Calculated properties

Within r²SCAN on HSE06 geometries, Si on Hf's site next to Ta on Hf's site in HfO2 [Pca21] (charge -2, spin 1/2, about C1 symmetry, nucleus: O with 2 Hf at 2.01 to 2.21 Å and 1 Ta at 2.09 Å, 2.09 Å from the atom with the most spin) (remark: the electron may be partly the host's own; in a test radical the isotropic part was over 25% off the all-electron value) is found to have an isotropic ¹⁷O HFCC of -0.66 MHz and an anisotropic ¹⁷O hyperfine coupling constant b (A∥ = a + 2b) of -2.71 MHz.
Within binary-encounter-Bethe (BEB) theory on G0W0 levels//ωB97X-D3(BJ), gaseous ScMe (name: methylscandium) (remark: not checked against measurements; spin-contaminated) is found to have a σ_ion (total, electron impact, 50 eV) of 9.08 Å², a σ_ion (total, electron impact, 70 eV) of 9.03 Å², a σ_ion (total, electron impact, 100 eV) of 8.43 Å², a σ_ion (total, electron impact, 200 eV) of 6.37 Å², a σ_ion (total, electron impact, 500 eV) of 3.62 Å² and a σ_ion (total, electron impact, 1000 eV) of 2.17 Å².
Within ωB97M-V/SMD//B3LYP-D4, the second intermediate on the aqueous F⁻ pathway for breaking the Zr-O bond of the Zr(OH)3-OZr(OH)3 cluster representing ZrO2 (2 further explicit waters, etchant at 1 mol/L, a path on which the metal first binds the new group; at this point: with the bond whole and a new group other than water on the metal) is found to have a Wiberg bond index of the Zr–O bond to the leaving group of 0.45, an IAO charge on the central Zr atom of 1.74 e, an IAO-derived partial atomic charge on the O being displaced of -0.84 e and a new-bond Zr–F Wiberg index of 0.58.
Within HISS, O-site vacancy in 14:1 In:Si amorphous oxide (cation atomic ratio) (mean over sites, Fermi level at the conduction band minimum, against ½O2) (remark: a learned potential made the glass; not checked against measurements) is found to have a ΔE_f (charge +2) of 3.01 eV.
the reaction H2* + Cl* → HCl* + H* on Sc/Si-terminated ScSi(010) (axes c < a < b) was studied in RPBE//rev-vdW-DF2 (remark: freeing the products takes more than this barrier; probably too high; no saddle, and the path may rise further; a reactant or product has no intact minimum), where its energy of the highest point on the proposed path relative to the reactants adsorbed separately equals 1.97 eV.
a vanadium adatom on rhodium (100) was studied in r²SCAN+rVV10 (remark: the program warned about an electronic state), where its energy change when the adatom swaps with a surface atom equals -0.141 eV.
Within r²SCAN+rVV10//rev-vdW-DF2, HCHO on Mo(110) with 12.5 preadsorbed CO per nm² (1.12 nm² cell) (remark: the same calculation in rev-vdW-DF2 missed its lab check on clean surfaces) is found to have an adsorbate binding energy (negative = attractive) of -1.51 eV and an E_ads − E_ads(clean surface), positive if weaker of 1.17 eV.
Within PBEsol ΔSCF on HSE06 geometries, an N atom (bonded to 2 Si at 1.67 to 1.73 Å and 1 Al at 1.85 Å; bonded to the added Al; 2.9 Å into the amorphous Si3N4 from the interface) at a Si dangling bond (backed by three N) with Al in place of the Si (charge -3; spin moment 1 μB; 2.1 Å into the amorphous Si3N4 from the interface) in a stack of SiO2 on Si3N4 (remark: atoms' shifts narrowly missed their lab check; one small model of the interface) is found to have an initial-state term of ΔE_B(N 1s) relative to the same atom in the defect-free model of -2.42 eV and a final-state contribution to the N 1s core-level shift relative to the same atom without the defect of -0.15 eV.
Within DFT (LDA), Li-doped m-HfO2 (P21/c), 6.25 cat% Li, with 4.69% compensating O vacancies (stress-free, one quasi-random Hf30Li2O61 cell) is found to have a mean static dielectric constant at fixed strain of 16.4, a smallest principal component of the clamped static dielectric tensor of 14.2, an intermediate principal static dielectric constant at constant strain of 17.1 and a maximum principal value of the clamped static dielectric tensor (constant strain) of 17.9.
Within rev-vdW-DF2, an ordered monolayer of the alcohol C8H18O (R-OH → RO* + H*, R = octyl, H* on a surface anion) on bare RuO2(110) surface (5.1 molecules per nm², 2 per cell) (remark: this kind of calculation missed its lab check; r2SCAN+rVV10's magnetism here may be an artefact; such changes were mostly too negative; protons moved, so the layer isn't quite the equation's product; without spin, though the layer may be magnetic) is found to have a ΔWF upon coating of -1.41 eV.
Within HISS, the Si_2O≡Si• dangling bond with added SH, near the Al2O3/Si(001) interface (0.6 Å into the Si from interface 2, the lower (001) face of Si against Al2O3) (remark: one site in one model; the site was built around H, so may be tight; a lower structure may be missing; the passivant also bonds to other atoms; not checked against measurements) is found to have a passivation reaction energy (negative if exothermic) exchanging atoms with orthorhombic S8 and H2 molecules (Fermi level at mid-gap of Si) of -2.26 eV and a reaction energy for passivation by H2S with release of 1/2 H2 (E_F at Si mid-gap, negative = exothermic) of -1.76 eV.
Within r²SCAN+rVV10, polar orthorhombic (Pca21) Hf0.5Zr0.5O2 with Ca on 3.12% of the cation sites and Ta on 6.25% of the cation sites (stress-free, one quasi-random Zr15Hf14Ta2CaO64 cell, single domain, axis 1 the long one and 3 along the polarization as counted from fluorite) (remark: not checked against measurements) is found to have an elastic constant C11 of 383 GPa, an elastic constant C22 of 394 GPa, an elastic constant C33 of 381 GPa, an elastic constant C23 of 128 GPa, an elastic constant C13 of 113 GPa and an elastic constant C12 of 149 GPa.